Computed values

SiO2 on the polar faces of 4H-SiC, Si atom (bonded to 3 O at 1.64 to 1.67 Å and 1 Si at 2.63 Å; 1.3 Å from the defect's centre; 3.6 Å into the amorphous SiO2 from the interface at the C face (000-1) of 4H-SiC) at an O vacancy (charge 0; 2.5 Å into the amorphous SiO2 from the interface at the C face (000-1) of 4H-SiC) in a stack by HSE06 ΔSCF (remark: atoms' shifts narrowly missed their lab check; one small model of the interface; the frozen core made Si's shifts 12% too large in test molecules; includes this model's interface dipole) => Si 2p CLS vs. the mean BE inside defect-free 4H-SiC 1.70 eV
SiO<sub>2</sub>-covered Si(110), Si atom (bonded to 1 B at 2.07 Å and 3 Si at 2.36 to 2.40 Å; bonded to the added B; 0.8 Å into the Si from the interface) at a Si dangling bond (backed by two O and one Si) with B in place of the Si (charge 0; 1.0 Å into the amorphous SiO2 from the interface) in a stack by PBEsol ΔSCF on HSE06 geometries (remark: atoms' shifts narrowly missed their lab check; one small model of the interface; the frozen core made Si's shifts 12% too large in test molecules) => Si 2p CLS vs. the same atom with the defect absent 0.06 eV, initial-state Si 2p binding energy shift relative to the same atom in the defect-free structure 0.02 eV, screening part of the defect-induced Si 2p core-level shift (same atom, with vs. without the defect) 0.04 eV
Si<sub>3</sub>N<sub>4</sub>-covered Si(001), Si atom (bonded to 4 N at 1.69 to 1.79 Å; 2.8 Å from the defect's centre; 3.1 Å into the amorphous Si3N4 from the interface) at interstitial H (charge +1; 4.2 Å into the amorphous Si3N4 from the interface) in a stack by PBEsol ΔSCF on HSE06 geometries (remark: atoms' shifts narrowly missed their lab check; one small model of the interface; the frozen core made Si's shifts 12% too large in test molecules; includes this model's interface dipole) => binding-energy shift of the Si 2p photoemission line from its mean position in the defect-free Si interior 2.57 eV, initial-state (IS) core-level shift ΔE<sub>IS</sub> of Si 2p, with the mean binding energy inside the defect-free silicon taken as zero 1.29 eV, Si 2p final-state shift, referenced to the mean peak position in the interior of the pristine Si 1.28 eV
amorphous Hf<sub>0.5</sub>Zr<sub>0.5</sub>O<sub>2</sub> film on amorphous SiO<sub>2</sub>, Si atom (bonded to 4 O at 1.58 to 1.65 Å; 3.3 Å from the defect's centre; 0.7 Å into the amorphous SiO2 from the interface) at interstitial H (charge -1; 0.5 Å into the amorphous SiO2 from the interface) in a stack by r2SCAN ΔSCF on HSE06 geometries (remark: atoms' shifts narrowly missed their lab check; one small model of the interface; includes a wider rearrangement of the stack; the frozen core made Si's shifts 12% too large in test molecules) => Si 2p CLS vs. the same atom with the defect absent 0.38 eV
SiO<sub>2</sub>-capped Si<sub>0.75</sub>Ge<sub>0.25</sub>(001) pseudomorphically strained to silicon, Si atom (bonded to 2 Si at 2.35 Å and 1 Ge at 2.55 Å; 2.0 Å from the defect's centre; 7.9 Å into the Si0.75Ge0.25 from the interface) at a Si vacancy (charge 0; 8.9 Å into the Si0.75Ge0.25 from the interface) in a stack by HSE06 ΔSCF (remark: atoms' shifts narrowly missed their lab check; one small model of the interface; the alloy is an ordered stand-in; the frozen core made Si's shifts 12% too large in test molecules; not converged with the cell's size) => ΔBE(Si 2p) vs. the interior average of defect-free Si<sub>0.75</sub>Ge<sub>0.25</sub> -0.01 eV
m-HfO<sub>2</sub>(001) on a-SiO<sub>2</sub>, Si atom (bonded to 1 H at 1.46 Å and 3 O at 1.60 to 1.62 Å; bonded to the added H; 2.7 Å into the amorphous SiO2 from the interface) at interstitial H (charge -1; 4.1 Å into the amorphous SiO2 from the interface) in a stack by r2SCAN ΔSCF on HSE06 geometries (remark: atoms' shifts narrowly missed their lab check; one small model of the interface; the frozen core made Si's shifts 12% too large in test molecules) => Si 2p chemical shift from the average binding energy in the bulk-like region of the amorphous SiO<sub>2</sub> in the absence of the defect -1.25 eV
SiO<sub>2</sub>/GaN(1-100) stack, Si atom (bonded to 3 O at 1.59 to 1.71 Å and 1 N at 1.73 Å; 3.1 Å from the defect's centre; 0.9 Å into the amorphous SiO2 from the interface) at a Ga dangling bond (backed by three N) with added H (charge +2; 0.3 Å into the amorphous SiO2 from the interface) in a stack by HSE06 ΔSCF (remark: atoms' shifts narrowly missed their lab check; one small model of the interface; the passivant doesn't stay bonded at the defect; a bond of the stack has broken; the defect has rebonded away from its first site; the frozen core made Si's shifts 12% too large in test molecules) => Si 2p CLS vs. the same atom with the defect absent 2.05 eV
HfO2/SiO2 on Si(001), Si atom (bonded to 4 O at 1.58 to 1.85 Å; 3.1 Å from the defect's centre; 2.2 Å into the amorphous SiO2 from the Si/SiO2 interface at the channel's lower face) at an O vacancy (charge +2; 2.6 Å into the amorphous SiO2 from the SiO2/HfO2 interface nearest the channel's lower face) in a stack by r2SCAN ΔSCF on HSE06 geometries (remark: atoms' shifts narrowly missed their lab check; one small model of the interface; includes a wider rearrangement of the stack; atoms move off their sites; a final state kept from drawing electrons into an empty level; the frozen core made Si's shifts 12% too large in test molecules; not converged with the cell's size) => Si 2p CLS vs. the same atom with the defect absent 1.72 eV
Si<sub>4</sub>O<sub>5</sub>N<sub>2</sub>-covered Si(001), Si atom (bonded to 1 H at 1.47 Å, 2 O at 1.65 to 1.67 Å and 1 N at 1.78 Å; bonded to the added H; 2.5 Å into the amorphous Si4O5N2 from the interface) at an O vacancy with added H (charge -1; 2.1 Å into the amorphous Si4O5N2 from the interface) in a stack by HSE06 ΔSCF (remark: atoms' shifts narrowly missed their lab check; one small model of the interface; the frozen core made Si's shifts 12% too large in test molecules; includes this model's interface dipole) => binding-energy shift of the Si 2p photoemission line from its mean position in the defect-free Si interior 3.07 eV
pseudomorphic Si0.5Ge0.5 on Si(001), Si atom (bonded to 4 Si at 2.35 to 2.63 Å; 2.1 Å from the defect's centre; 1.0 Å into the Si0.5Ge0.5 from the interface) at a Si vacancy (charge -2; 2.1 Å into the Si0.5Ge0.5 from the interface) in a stack by PBEsol ΔSCF on HSE06 geometries (remark: atoms' shifts narrowly missed their lab check; one small model of the interface; the frozen core made Si's shifts 12% too large in test molecules) => Si 2p CLS vs. the same atom with the defect absent -0.63 eV, initial-state Si 2p binding energy shift relative to the same atom in the defect-free structure -0.41 eV, screening part of the defect-induced Si 2p core-level shift (same atom, with vs. without the defect) -0.22 eV